{"formula": "Ge(SeO3)2", "sg": "P2_1/c", "xc": "r²SCAN", "Ge phonon band center [cm^-1]": 277, "Se phonon band center [cm^-1]": 257, "O phonon band center [cm^-1]": 476}
{"formula": "KGa2Cl7", "sg": "Pna2_1", "xc": "r²SCAN+rVV10", "K phonon band center [cm^-1]": 86, "Ga phonon band center [cm^-1]": 192, "Cl phonon band center [cm^-1]": 172}
{"formula": "Na3AgO2", "sg": "Ibam", "xc": "r²SCAN", "Na phonon band center [cm^-1]": 208, "Ag phonon band center [cm^-1]": 124, "O phonon band center [cm^-1]": 332}
{"formula": "Cu2As2Se5", "sg": "C2/m", "xc": "r²SCAN+rVV10", "Cu phonon band center [cm^-1]": 135, "As phonon band center [cm^-1]": 156, "Se phonon band center [cm^-1]": 130}
{"formula": "Ba6PtTi5O18", "sg": "P3m1", "xc": "r²SCAN", "Ba phonon band center [cm^-1]": 107, "Pt phonon band center [cm^-1]": 194, "Ti phonon band center [cm^-1]": 307, "O phonon band center [cm^-1]": 397}
{"formula": "Co2Pt2O7", "sg": "Fd-3m", "xc": "r²SCAN+U", "Co phonon band center [cm^-1]": 176, "Pt phonon band center [cm^-1]": 208, "O phonon band center [cm^-1]": 474}
{"formula": "Fe3B7O14", "sg": "Cc", "xc": "r²SCAN+U", "Fe phonon band center [cm^-1]": 214, "B phonon band center [cm^-1]": 875, "O phonon band center [cm^-1]": 595}
{"formula": "eta-Mo6Ni6C", "xc": "r²SCAN", "Mo phonon band center [cm^-1]": 172, "Ni phonon band center [cm^-1]": 234, "C phonon band center [cm^-1]": 549}